First-principles data

HSE06 gives a Ti–O defect pair (TiSi–OC) in 4H-SiC in P6_3mc, #186 (4H polytype, charge +1, spin 1/2, on the hexagonal site of C and the quasi-cubic site of Si, about Cs symmetry, nucleus: C with 3 Si at 1.83 to 1.85 Å and 1 Ti at 2.00 Å, 2.0 Å from the atom with the most spin, mean of 2 alike) an isotropic ¹³C hyperfine coupling a of -10.7 MHz, an axial ¹³C hyperfine coupling b (A∥ = a + 2b) of 0.61 MHz, a net spin on the atom (in its Voronoi cell) of -0.005 electrons, a net s spin on the atom (in its PAW sphere) of -0.002 electrons and a net p spin on the atom (in its PAW sphere) of -0.013 electrons. DD-PBE0 on HSE06 geometries gives substitutional Hf (HfC) in diamond (C) (charge -1, spin 1/2, about D2d symmetry, nucleus: C with 4 C at 1.51 to 1.54 Å, 5.07 Å from the atom with the most spin, mean of 8 alike) an isotropic ¹³C hyperfine coupling a of 5.76 MHz, an axial ¹³C hyperfine coupling b (A∥ = a + 2b) of -0.05 MHz and a net spin on the atom (in its Voronoi cell) of 0.002 electrons.